{"compound": "Al2O3(0001) (α phase) with a hydroxylated surface of 5.1 terminal and 5.1 bridging OH per square nanometre", "system": "etch step *Al + *OH + HBr(g) → *Al-Br + H2O(g) (HBr turning OH into H2O), 1.37 nm² surface cell", "method": "RPBE//r2SCAN+rVV10", "remark": "not checked against measurements; a barrierless path may exist; a higher saddle may lie on the way; other bonds change too; the saddle covers only a later part of the step; the saddle covers only part of the step", "ΔE‡_rev (adsorbed products → TS) [eV]": 0.03}
{"compound": "3C-silicon carbide", "system": "C–C complex (C_Si–C_Si), 3C polytype, charge +1, spin 1/2, about Cs symmetry, nucleus: C with 1 C at 1.67 Å and 3 Si at 1.92 to 1.93 Å, 2.53 Å from the atom with the most spin", "method": "HSE06 hybrid DFT", "A(¹³C) principal value (smallest in magnitude) [MHz]": 40.9, "principal ¹³C hyperfine coupling constant of intermediate magnitude [MHz]": 41.0, "¹³C hyperfine principal value A_zz (largest in magnitude) [MHz]": 57.6, "core-polarization contribution to the ¹³C isotropic hyperfine coupling constant [MHz]": -4.88}
{"compound": "HCHO* on Rh(111) at an acac precoverage of 1.9 nm⁻²", "system": "1.57 nm² cell, acac: acetylacetonate", "method": "RPBE//rev-vdW-DF2", "remark": "the same calculation in rev-vdW-DF2 missed its lab check on clean surfaces; the clean surface's cell may differ in width", "coverage-induced change in adsorption energy from the clean surface (positive if weaker) [eV]": 0.13}
{"compound": "Ge(100)-(2×1), with one H on each dimer atom", "system": "reaction Ge-H* + AlCl3 → Ge-AlCl2* + HCl (ligand exchange on a hydrogen-ended surface), 1.28 nm² cell", "method": "rev-vdW-DF2//r2SCAN+rVV10", "remark": "not checked against measurements", "adsorption energy of the reactant before it reacts (negative values mean binding) [eV]": -0.79}
{"compound": "amorphous mixed oxide of indium, gallium and zinc in the atomic proportions 1:3:6", "system": "Ga atom (neighbours O at 1.83, 1.83, 1.85 and 1.93 Å; nearest metal Ga at 3.01 Å; 2.48 Å from the defect) at interstitial H (charge +1; as a hydroxyl; nearest metals Ga at 2.4 Å, Ga at 2.5 Å, Zn at 2.8 Å, In at 3.4 Å and Zn at 3.5 Å)", "method": "r2SCAN meta-GGA", "remark": "not checked against measurements; a learned potential made the glass; without the cell's charged background, about 0.2 eV higher per unit of positive charge; with the core hole its sign may differ", "initial-state Ga 1s core-level binding energy shift relative to the Ga average in the defect-free film [eV]": 0.35, "initial-state ΔBE(Ga 1s) vs. the same atom without the defect [eV]": 0.57}
{"compound": "titanium diboride", "space_group": "P6/mmm, #191", "system": "Mg diffusing by the vacancy mechanism, on the Ti sublattice, in a pair with one Ti vacancy", "method": "optB86b-vdW on r2SCAN geometries", "remark": "the same calculation in r2SCAN missed its lab check; may not be converged with the cell's size", "diffusion activation energy at constant vacancy concentration [eV]": 5.79}
{"compound": "niobium nitride", "space_group": "P-6m2, #187", "system": "V_Nb–F complex, F coordinated by 2 Nb and 4 N", "method": "r2SCAN meta-GGA", "nearest F–Nb separation [Å]": 2.02, "nearest F–N separation [Å]": 2.32, "distance from F to the nearest ideal Nb lattice site (vacant) [Å]": 1.24}
{"compound": "fluorinated rutile GeO2(110), with 5.6 terminal F and 5.6 bridging F per nm², after adsorbing 3.7 HF per nm²", "system": "1.07 nm² cell", "method": "r2SCAN+rVV10", "remark": "a rebuilt layer, which a real surface needn't reach; from a provisional projection; sensitive to the slab's thickness", "average ICOHP per intact O–Ge backbond prior to modification, for raised surface O coordinated to 1 added H [eV]": -6.32, "mean ICOHP per surviving O–Ge back bond on the modified surface (lifted surface O bonded to 1 of the added H atoms) [eV]": -5.35}
{"compound": "reaction SiH3N(CH3)2* → SiH2N(CH3)2* + H* on Si-terminated CoSi2(111) precovered with 1.8 PF3 per nm²", "system": "surface cell area 1.12 nm²", "method": "r2SCAN+rVV10//rev-vdW-DF2", "remark": "the same calculation in rev-vdW-DF2 missed its lab check on clean surfaces' barriers; any barrier to entering the layer is left out", "apparent activation energy relative to the gas-phase reactant [eV]": -0.57}
{"compound": "β-Si3N4(0001) with 6.0 Cl and 6.0 NH per nm²", "system": "etch step (*N)2SiCl2 + HCl(g) → (*N)SiCl3 + *NH (HCl breaking the Si-N back bond; once the site has reacted with 1 HCl; the site also has a dative bond to *NH2), 1.50 nm² cell", "method": "HSE06-D3(BJ)//r2SCAN+rVV10", "remark": "not checked against measurements", "ΔE_ads prior to reaction (< 0 when bound) [eV]": -0.12}
{"compound": "gaseous MoCl3(NEtMe)", "system": "name: trichloro(ethylmethylamido)molybdenum", "method": "binary-encounter-Bethe (BEB) theory on G0W0 levels//ωB97X-D3(BJ)", "remark": "not checked against measurements", "70 eV total electron ionisation (EI) cross-section [Å²]": 26.8, "100 eV total electron ionisation (EI) cross-section [Å²]": 25.8, "200 eV total electron ionisation (EI) cross-section [Å²]": 20.2, "500 eV total electron ionisation (EI) cross-section [Å²]": 11.7, "1000 eV total electron ionisation (EI) cross-section [Å²]": 7.06}
{"compound": "c-silicon", "system": "Zn–In complex (Zn_Si–In_Si), total magnetization (μB): 1 for q = 0, 0 for q = -1", "method": "HISS", "remark": "such values missed their lab check", "vertical emission energy for radiative capture of an electron by the defect in charge state 0 [eV]": 0.96, "E_opt (vertical), electron photoionization to the conduction band from charge -1 [eV]": 1.17, "photon energy of vertical emission on hole capture at charge -1, if radiative [eV]": 0.25, "vertical valence-band-to-defect transition energy, initial charge 0 [eV]": 0.46}
{"compound": "wurtzite aluminum nitride", "system": "O–C complex (O_N–C_N), charge +1, spin 1/2, about C1 symmetry, nucleus: O with 4 Al at 1.93 to 1.96 Å, part of the defect, 3.13 Å from the atom with the most spin", "method": "r2SCAN on HSE06 geometries", "Voronoi atomic spin population ρ [electrons]": -0.002}
{"compound": "bare Ir(111)", "system": "Hf atom (bonded to 3 N and C, and to 2 Ir of the surface) of intact adsorbed HfCp(NMe2)3, coverage 0.98 per nm²", "method": "r2SCAN+rVV10", "remark": "partly dissociated, with a bond stretched by over 18%", "shortest Hf–N bond length [Å]": 2.09, "max. Hf-N bond distance [Å]": 2.30, "d(Hf–C) [Å]": 2.83, "shortest Hf–Ir bond length to the surface [Å]": 2.60, "Hf-Ir bond length to surface (max) [Å]": 2.76, "vertical offset Δz from the highest non-H atom of the pre-adsorption surface [Å]": 2.3}
{"compound": "cubic gallium arsenide", "system": "interstitial Co (Co_i), charge +1, spin 1, about Td symmetry, nucleus: As with 4 Ga at 2.41 to 2.46 Å, 4.98 Å from the atom with the most spin, mean of 4 alike", "method": "HSE06 hybrid DFT", "C_Q(⁷⁵As) [MHz]": 31.7, "quadrupolar asymmetry parameter η_Q": 0.00, "Voronoi atomic spin population ρ [electrons]": -0.001}
{"compound": "zinc-blende GaP", "space_group": "F-43m", "system": "Cd on Ga's site next to Zn on Ga's site, charge -1, spin 1/2, about Cs symmetry, nucleus: P with 3 Ga at 2.34 to 2.36 Å and 1 Zn at 2.39 Å, 3.69 Å from the atom with the most spin", "method": "HSE06 hybrid DFT", "Voronoi atomic spin population ρ [electrons]": 0.118, "PAW-sphere s spin population of the atom [electrons]": 0.006, "net p-electron spin within the atom's projector augmented-wave sphere [electrons]": 0.072}